Calculated properties

TiHfCN (space group #25) was studied in PBEsol (remark: without LO-TO splitting), where its highest phonon wavenumber at q = 0 (without LO–TO splitting) equals 553 cm⁻¹.
Within PBEsol, Zr₄CN₃ (space group #6) (remark: without LO-TO splitting) is found to have a highest phonon wavenumber at q = 0 (without LO–TO splitting) of 667 cm⁻¹.
ZrCl₃Br (space group #31) (on the lattice of SnCl3Br) was studied in r2SCAN+D3(BJ) (remark: without LO-TO splitting), where its highest phonon wavenumber at q = 0 (without LO–TO splitting) equals 418 cm⁻¹.
Within HSEsol, Mn₂B (space group #140) (remark: without LO-TO splitting) is found to have a highest phonon wavenumber at q = 0 (without LO–TO splitting) of 651 cm⁻¹.